compound, symmetry, method, result
SbAs₂, P-3m1, "r²SCAN, from the elastic constants", polycrystalline P-wave velocity V_P 3.19 km/s; polycrystalline transverse sound velocity 1.87 km/s; Debye characteristic temperature from elastic data 188 K
Mn4Ni3Sb4, P-43m, DFT-r2SCAN, enthalpy of formation -0.32 eV/atom